Simulation summary

ωB97M-V//r2SCAN+rVV10 gives CoCp2 adsorbed on aminated monoclinic HfO2(001), with 3.8 bridging NH2 and 3.8 bridging OH per nm² (coverage 0.95 per nm², intact) (remark: not checked against measurements; the surface is metastable, as it has a lower form) an adsorption energy (negative if bound) of -0.74 eV.
r2SCAN+rVV10//rev-vdW-DF2 predicts that TaBr5 adsorbed on Si-terminated TaSi2(10-12) precovered with 13.8 H per nm² (1.53 nm² cell) (remark: the same calculation in rev-vdW-DF2 missed its lab check on clean surfaces; it may split as it lands) has an adsorption energy (negative if bound) of -1.16 eV.
rev-vdW-DF2//r2SCAN+rVV10 gives acetic acid adsorbed on α-cristobalite SiO2(101) with 4.9 OCH3 per nm² (coverage 0.61 per nm², intact) (remark: not checked against measurements; distant slab atoms move, so it may depend on the cell's size) an adsorption energy (negative if bound) of -0.50 eV.
r2SCAN+rVV10//rev-vdW-DF2 predicts that adsorbed MoOI on Si-terminated Mo5Si3(110) (remark: the same calculation in rev-vdW-DF2 missed its lab check) has an adsorption energy (negative if bound) of -5.41 eV and a formation energy (against Mo(s), HI(g), H2O(g) and H2(g)) of -2.18 eV.
r2SCAN+rVV10//rev-vdW-DF2 gives AlI3 adsorbed on Al-terminated γ-TiAl(110) precovered with 4.4 N(CH3)2 per nm² (1.37 nm² cell) (remark: the same calculation in rev-vdW-DF2 missed its lab check on clean surfaces; the surface itself rearranges; the layer rearranges into a higher form than its reference, and a lower one may exist; the slab's lower magnetic state isn't used) an adsorption energy (negative if bound) of -0.89 eV.
r2SCAN+rVV10 predicts that pyridine adsorbed on β-Si3N4(10-10) with 4.5 NH2 and 4.5 NH per nm² (coverage 0.76 per nm², intact) (remark: not checked against measurements) has an adsorption energy (negative if bound) of -0.59 eV.
r2SCAN+rVV10//rev-vdW-DF2 gives Al(CH3)I2 adsorbed on Al/Cu-terminated θ-CuAl2(101) (remark: the same calculation in rev-vdW-DF2 missed its lab check; some starts fell apart, so it may be short-lived) an adsorption energy (negative if bound) of -1.88 eV and a formation energy (against Al(s), CH4(g), HI(g) and H2(g)) of -3.20 eV.
optB88-vdW//rev-vdW-DF2 predicts that NH3 on the (321) surface of molybdenum precovered with 3.0 (CH3)3CN species per nm² (1.67 nm² cell) (remark: the same calculation in rev-vdW-DF2 missed its lab check on clean surfaces; the layer rearranges into a lower form than its reference; the search may have missed a lower arrangement of the layer) has an adsorption energy (negative if bound) of -1.03 eV.